Simulation summary

formula	symmetry	system	method	remark	⁹¹Zr quadrupole coupling constant C_Q [MHz]	∫(ρ↑ − ρ↓) dV over the atom's Voronoi cell [electrons]
ordered Hf₀.₅Zr₀.₅O₂	Pc	La substitutional on Zr, polar orthorhombic phase, Hf and Zr in alternate (001) planes, charge +1, spin 1, about C1 symmetry, nucleus: Zr with 7 O at 2.02 to 2.28 Å, 7.23 Å from the atom with the most spin	PBEsol on HSE06 geometries	a lower, rearranged state exists; the defect's images may have set the spin's place	35.9	-0.009
m-ZrO₂	-	Y substitutional on Zr complexed with a F substitutional on O, charge +1, spin 1/2, on the O site with 3 Zr at a mean 2.09 Å, about C1 symmetry, nucleus: Zr with 7 O at 2.07 to 2.19 Å, 2.16 Å from the atom with the most spin	DD-PBE0 on HSE06 geometries	-	-20.6	-0.018
ZrSiO4	I41/amd	Al on Si's site next to a vacancy of O, charge +2, spin 1/2, about C1 symmetry, nucleus: Zr with 8 O at 2.13 to 2.32 Å, 4.73 Å from the atom with the most spin	DD-PBE0 on HSE06 geometries	-	-23.6	0.001